{"compound": "BiSbTe2Se", "system": "neutral Te-on-Se antisite (next to 3 Sb) in a sheet, 20-atom cell, from the pure elements", "method": "GGA-PBEsol", "formation enthalpy [eV]": 0.18}
{"compound": "hexagonal V₃Ta₄", "space_group": "P6/mmm", "system": "Vac_Ta⁰ defect (14-fold site), in the vanadium-rich limit, using a cell of 28 atoms", "method": "r²SCAN", "formation enthalpy [eV]": 3.33}